With WC, we obtain for monoclinic GaAl₂InPAs₃ [No. 6] (remark: doubtful: it includes the strain energy of another functional's geometry) an energy of mixing from GaAl3PAs3 and GaIn3PAs3 in the Pmm2 structure of 5.656 meV/atom.

Calculations on rhombohedral In₂LuAlS₆ [No. 146] with optB88-vdW yield a volume of 22 Å³/atom.